## Ca₂LaNbO₆ (calcium lanthanum niobium oxide) (space group Fm3̄m)
DFT-PBE results
remark: doubtful: it includes the strain energy of another functional's geometry
formation energy: -2.81 eV/atom

## InGaAsSb (space group Pmm2)
DFT-r2SCAN results
remark: doubtful: it includes the strain energy of another functional's geometry
formation energy: -0.27 eV/atom

## ordered LiBr₀.₅Cl₀.₅ (space group Fd3̄m)
LAK results
remark: doubtful: it includes the strain energy of another functional's geometry
formation energy: -1.98 eV/atom

## ordered Mg₀.₅Zn₀.₅O (space group P3m1)
DFT-PBEsol results
formation energy: -2.10 eV/atom

## CuC₂N₂Te₂, 2D form
r2SCAN+SOC results
remark: doubtful: it includes the strain energy of another functional's geometry
formation energy: 0.47 eV/atom

## AuIn intermetallic (space group P3m1)
revTPSS results
remark: doubtful: it includes the strain energy of another functional's geometry
formation energy: 0.02 eV/atom
observed: AuIn (phase not stated): formation enthalpy = -10.8 kcal/mol, or -0.234 eV/atom (298.15 K)

## Ti₂NiSi (titanium nickel silicide) (space group I4̄m2)
DFT-PBEsol results
formation energy: -0.53 eV/atom

## cubic stannous telluride
DFT-r2SCAN results
formation energy: -0.26 eV/atom
observed: formation enthalpy = -60.7 kJ/mol (298 K)

## Ba₂TiMnO₆ (barium titanium manganese oxide) (space group P4/mmm)
DFT-PBE results
remark: not the ground state
formation energy: -2.63 eV/atom

## pyrochlore Cd₂Re₂O₇
DFT-r2SCAN results
remark: doubtful: it includes the strain energy of another functional's geometry
formation energy: -1.50 eV/atom

## SnSiSe4 (space group Cmmm)
DFT-PBE results
formation energy: -0.08 eV/atom

## tin monocarbide (space group Cm)
DFT-r2SCAN results
remark: doubtful: it includes the strain energy of another functional's geometry
formation energy: 0.92 eV/atom

## In₅AgTe₃ (indium silver telluride) (space group P6̄2m)
DFT-r2SCAN results
formation energy: -0.03 eV/atom

## ordered Ta₀.₂₅Nb₀.₇₅N (space group C2/m)
DFT-PBEsol results
formation energy: -1.19 eV/atom

## AuAg₉In₂ intermetallic (space group Cmmm)
DFT-PBEsol results
formation energy: -0.06 eV/atom

## PbSi₂ (lead silicide) (space group P3m1)
DFT-PBEsol results
formation energy: 0.36 eV/atom

## InGa₂P₂Sb (space group I4̄m2)
PET-OMat-S (machine-learned potential) results
formation energy: -0.22 eV/atom

## Hf3P4 (space group I-43d)
DFT-PBE results
remark: doubtful: it includes the strain energy of another functional's geometry
formation energy: -1.03 eV/atom

## KCuF₂ (potassium copper fluoride) (space group P4/mmm)
SevenNet-l3i5 (machine-learned potential) results
formation energy: -1.69 eV/atom

## CdSc₂Te₄ (cadmium scandium telluride) (space group I4̄)
DFT (LDA) results
formation energy: -0.71 eV/atom

## ordered ZnS₀.₈₇₅Se₀.₁₂₅ (space group P3m1)
DFT (LDA) results
formation energy: -0.88 eV/atom

## HgSnGeO (space group R3m)
SevenNet-l3i5 (machine-learned potential) results
formation energy: -0.19 eV/atom

## CdBe3S2Se2 (space group P3m1)
SCAN results
remark: doubtful: it includes the strain energy of another functional's geometry
formation energy: -0.93 eV/atom

## LiHgB2C2 (space group P-3m1)
DFT-PBE results
formation energy: 0.00 eV/atom